[r²SCAN] CaNi2In3 (Cmcm, #63): perceptual lightness L* = 76, a* = 3, colour coordinate b* = -1, chroma (C*ab) = 3
[r2SCAN+rVV10] Ca8Bi5At (I-4, #82): volume = 32 Å³/atom
[r²SCAN] Nb5B2P (I4/mcm, #140): second-order elastic constant C11 = 478 GPa, second-order elastic constant C12 = 116 GPa, second-order elastic constant C13 = 135 GPa, second-order elastic constant C33 = 428 GPa, second-order elastic constant C44 = 179 GPa, second-order elastic constant C66 = 149 GPa
[r2SCAN+rVV10 shifted to the HSE06 gap] Hf2Se3S (P-3m1, #164): n(0) = 3.03, clamped-ion dielectric permittivity ε(∞) = 9.18, real part of the complex refractive index at 589 nm = 3.83, optical anisotropy Δn in the long-wavelength limit = 0.469, optical anisotropy Δn (589 nm) = 0.807, optical absorption edge at 1 μm⁻¹ (direct transitions only) = 1.58 eV
[r²SCAN] TmSnGe (Cmcm, #63): perceptual lightness L* = 77, a* = 4, colour coordinate b* = 1, chroma (C*ab) = 4
[r2SCAN+rVV10] BaTi3Bi4 (Fmmm, #69): mean Bader charge on barium atoms = 1.20 e, mean Bader charge on titanium atoms = 0.97 e, mean Bader charge on bismuth atoms = -1.03 e
[r²SCAN] Zr2Ir4P3 (P-62m, #189): resistivity–mean free path product along the worst axis = 124 ×10⁻¹⁶ Ω m²
[HSE06] ScAlSe3 (Ama2, #40): calculated direct band gap = 2.39 eV, calculated band gap with SOC = 2.32 eV
[r2SCAN+rVV10] Ba2ScMg2Bi4 (C2/m, #12): bulk elastic modulus = 38 GPa
[r2SCAN+rVV10] K6SnI8 (Fm-3m, #225): E above hull = 9 meV atom⁻¹, cohesive energy per atom = 2.83 eV atom⁻¹, density ρ = 3.37 g/cm³, formation energy with SOC = -1.437 eV atom⁻¹
[r²SCAN] La2ZnGe2 (C2/m, #12): Ge 4s electron count per atom (filled states) = 1.4, band center ε_4s − EF of occupied Ge states = -8.44 eV, Ge 4p electron count per atom (filled states) = 3.1, band center ε_4p − EF of occupied Ge states = -2.21 eV
[r²SCAN] Ca2Ni3AlP4 (P-4m2, #115): ε2^inter(3 eV) = 12, ε2^inter(5 eV) = 11